DFT results

crystal  case  theory  remark  E_bind(H) w.r.t. H_i 6.8 Å into 4H-SiC, positive if bound, E_F at CBM(4H-SiC) [eV]
C on Si's site with added H near the interface of nitrided SiO2 on 4H-SiC(11-20)  2.3 Å from interface 1, 4H-SiC side  hybrid DFT (HSE06)  one site in one model; not checked against measurements  1.81